Simulation summary

compound; space group; case; method; d_min(Si–Ge), q = -2 [Å]; off-center distance of the Si dopant, charge state -2 [Å]
alpha-germanium telluride; R3m; Te-site Si; HSE06; 2.55; 0.14